Calculated properties

Q: What does GGA-PBEsol give for MgHg2ZnTe4 (magnesium mercury zinc telluride) [Pmm2] (remark: doubtful)?
A: The theoretical bandgap is 0.30 eV.

Q: What does GGA-PBEsol give for CdSnO3 (cadmium tin oxide) [C2/m] (-3% biaxial strain in the (001) plane) (remark: doubtful)?
A: The hole effective mass (harmonic mean over directions) is 3.985 m_0.

Q: What does r²SCAN give for LaScAlN3 (lanthanum scandium aluminum nitride) [P3m1]?
A: The CBM effective mass is 0.33 m_0.

Q: What does PBE+D3(BJ) give for AuGaS2 (gold gallium sulfide) [P-6m2]?
A: The formation energy from the elements is -0.07 eV/atom.